{"formula": "CaZrSb2", "sg": "No. 166", "xc": "PBE", "formation energy [eV per atom]": -0.8}
{"formula": "CeCdCuO4", "sg": "No. 107", "xc": "SevenNet-0 (machine-learned potential)", "lowest optical phonon at the zone centre (negative if imaginary) [cm⁻¹]": 63.70}
{"formula": "Sr3BPO3", "sg": "P63/mmc", "xc": "PBEsol", "formation energy [eV per atom]": -2.4}
{"formula": "body-centered cubic Ba", "xc": "revPBE", "Poisson's ratio (Hill average)": 0.192, "longitudinal speed of sound in a polycrystal [km/s]": 2.070, "transverse speed of sound in a polycrystal [km/s]": 1.278, "elastic Debye temperature [K]": 103.3, "experiment": "Poisson's ratio = 0.28 (bcc, polycrystal, derived from measured elastic moduli), longitudinal speed of sound = 2080 m/s (bcc, 293 K), transverse speed of sound = 1160 m/s (295 K), Debye temperature = 110 K (low temperature)"}
{"formula": "InAlO3", "sg": "No. 161", "xc": "MACE-MPA-0 (machine-learned potential)", "shear modulus (Hill average) [GPa]": 91.26, "Young's modulus (Hill average) [GPa]": 231.6, "elastic constant C11 [GPa]": 344.3, "elastic constant C12 [GPa]": 148.3, "elastic constant C13 [GPa]": 84.71, "elastic constant C33 [GPa]": 231.5}
{"formula": "HfTi2VO8", "sg": "Cmmm", "case": "+0.8% biaxial strain in the (010) plane", "xc": "PET-OMat-S (machine-learned potential)", "energy relative to the unstrained cell [meV/atom]": 2.476, "mean in-plane stress, positive in tension [GPa]": 4.346}
{"formula": "ordered Mo0.5W0.5Se2", "sg": "No. 164", "case": "+2.4% [11-20] uniaxial strain", "xc": "MACE-MPA-0+D3(BJ) (machine-learned potential)", "volume [Å³ per atom]": 21}
{"formula": "B2 CuZr", "case": "+3% equibiaxial strain in (111), other strain components zero", "xc": "PET-OMat-S (machine-learned potential)", "remark": "without LO-TO splitting", "highest zone-center phonon frequency [cm⁻¹]": 148}
{"formula": "Al2B3N3P2", "sg": "No. 8", "xc": "PBE", "lowest optical phonon at the zone centre (negative if imaginary) [cm⁻¹]": -110.5}
{"formula": "RuCoNiSi6", "sg": "Imm2", "xc": "PET-OMat-S (machine-learned potential)", "bulk modulus [GPa]": 163}
{"formula": "GeTe", "case": "sheet, both in-plane lattice constants changed by +1%", "xc": "WC", "electron affinity [eV]": 3.5}
{"formula": "BiTaO4", "sg": "No. 65", "xc": "MACE-MPA-0 (machine-learned potential)", "formation energy [eV per atom]": -2.3}
{"formula": "beta-Si3N4", "case": "+0.8% [0001] uniaxial strain", "xc": "PBE", "hole mass (harmonic mean over directions) [m_e]": 1.024, "energy relative to the unstrained cell [meV/atom]": 0.974, "uniaxial stress, positive in tension [GPa]": 3.801}
{"formula": "ordered Mg0.5Zn0.5Se", "sg": "No. 166", "case": "+2% [0001] uniaxial strain", "xc": "PBEsol", "hole mass (harmonic mean over directions) [m_e]": 0.536, "energy relative to the unstrained cell [meV/atom]": 2.851, "uniaxial stress, positive in tension [GPa]": 2.196}
{"formula": "Hf3TiN4", "sg": "Pmm2", "case": "-1.5% uniaxial strain along [001]", "xc": "PET-OMat-S (machine-learned potential)", "volume [Å³ per atom]": 11}
{"formula": "MgCo2O3", "sg": "No. 156", "case": "at p = 16 GPa", "xc": "r2SCAN", "largest spin moment on one atom [μB]": 2.544}